Computed values

formula	symmetry	case	theory	remark	result
C2As2F12N2Te4	P21/c	at 4 GPa	HSE06+D3(BJ)	doubtful	reciprocal of the direction-averaged inverse hole effective mass 2.168 m_0
monoclinic Co2 Pb2 Ti3 Zr1	Pm, #6	-	PBEsol	-	volume per atom 17.9 Å³ per atom